Computed values

HSEsol run on WTiO4 (#18), (100) face, 9.3 Å thick finished: EA = 5.23 eV